Ge5Si3 [Cm] (+3% biaxial strain in the (001) plane) was studied in Tersoff (force field), where its strain energy per atom equals 20.16 meV atom⁻¹ and its mean in-plane stress (negative in compression) equals 4.774 GPa.
Within PBEsol, wurtzite cadmium oxide (+3% equibiaxial strain in (112̄0), other strain components zero) is found to have a strain energy per atom of 17.77 meV atom⁻¹ and a mean in-plane stress (negative in compression) of 5.705 GPa.
Within PBEsol, chalcopyrite magnesium silicon nitride (+1% strain applied along the [110] axis) is found to have a strain energy per atom of 0.580 meV atom⁻¹ and a longitudinal stress in uniaxial tension (+) or compression (−) of 1.792 GPa.
Within MACE-MPA-0 (machine-learned potential), SnCdCu₂O₄ [#12] ((001) biaxial strain, ε = +1.5%) is found to have a strain energy per atom of 3.941 meV atom⁻¹ and a mean in-plane stress (negative in compression) of 2.837 GPa.